DFT results

Crystal	Space group	Method	Remark	Net magnetic moment [μB per atom]
hexagonal tetraarsenic trisulfide	P6$_3$mc	r2SCAN+rVV10	-	0.0
orthorhombic samarium disulfide	Immm	r2SCAN	4f moments left out	0.0
HfCuSn	P63mc	r2SCAN	-	0.0
YBiZrO5	R3m	r2SCAN+rVV10	-	0.0